r²SCAN, of the electrons alone, at long wavelengths run on KScS2O8 (space group P-3, trigonal) finished: birefringence = 0.026, optical refractive index = 1.624; vs experiment: KScS2O8 (phase not stated): refractive index = 1.528 (single crystal, at 589 nm, in the basal plane, crystals regarded as uniaxial positive)
r²SCAN, of the electrons alone, at long wavelengths run on BiRbS2 (space group R-3m, rhombohedral) finished: birefringence = 0.709, optical refractive index = 2.620
r²SCAN, of the electrons alone run on LaBr3Cl2O4 (space group P2/m, monoclinic) finished: birefringence = 0.995, optical refractive index = 2.134
r²SCAN, of the electrons alone, at long wavelengths run on AlKTe2 (space group C2/c, monoclinic) finished: birefringence = 0.139, optical refractive index = 2.223